First-principles data

* baddeleyite-type HfO2, F atom occupying an O lattice site adjacent to an Y atom occupying a Hf lattice site, lowest-energy configuration for each charge state: HSE06 (remark: the supercell may bias an open shell's anisotropy; not checked against measurements) defect level E(0/-1) − Ev, hydrostatic strain with ΔV/V₀ = -1.5% 5.698 eV, defect level E(0/-1) − Ev, hydrostatic strain with ΔV/V₀ = +1.5% 5.609 eV, thermodynamic transition level ε(0/-1) relative to the valence band maximum under -2% biaxial strain in the (001) plane 5.750 eV, thermodynamic transition level ε(0/-1) relative to the valence band maximum under +2% biaxial strain in the (001) plane 5.556 eV, thermodynamic transition level ε(0/-1) relative to the valence band maximum, uniaxial stress along [100] giving -1% strain 5.705 eV, thermodynamic transition level ε(0/-1) relative to the valence band maximum, uniaxial stress along [100] giving +1% strain 5.584 eV